DFT results

With WC, we obtain for Rb2KTcO4 (100) in I-4, #82 (slab thickness = 9.5 Å) an electron affinity of 2.46 eV.